[r2SCAN+rVV10//rev-vdW-DF2] the reaction CH3C(C)C(CH)CH2* → CH3C(C)C(C)CH2* + H* on Ru(10-15) (remark: the same calculation in rev-vdW-DF2 missed its lab check): activation barrier relative to the adsorbed reactant = 0.01 eV
[r2SCAN+rVV10//rev-vdW-DF2] SiH₃OC(CH₃)(CHC(CH₃)(O))(ads) → SiH₂OC(CH₃)(CHC(CH₃)(O))(ads) + H(ads) on Mo(110) (remark: the same calculation in rev-vdW-DF2 missed its lab check; a lower, chelated state may have been missed; it probably has a faster way to split): activation barrier relative to the adsorbed reactant = 0.04 eV
[RPBE//rev-vdW-DF2] surface reaction RhCl(PF₃)₂_ads → Rh(PF₃)₂_ads + Cl_ads on Rh(111) with 5.1 × 10¹⁴ cm⁻² of preadsorbed H, slab cell with a surface area of 1.57 nm² (remark: it may split as it lands; the top lies below the separated reactants or products): activation barrier relative to the adsorbed reactant = -0.10 eV
[RPBE//rev-vdW-DF2] surface reaction NH₂NH_ads → NHNH_ads + H_ads on Ir(111) with 13.6 × 10¹⁴ cm⁻² of preadsorbed F, slab cell with a surface area of 1.03 nm² (remark: the barrier may be too high, as the path starts above the reactants' lowest state): activation barrier relative to the adsorbed reactant = 1.34 eV, activation energy of the reverse reaction from the separately adsorbed products = 0.80 eV, ΔETS relative to the clean surface (gas-phase reference for both) = -0.91 eV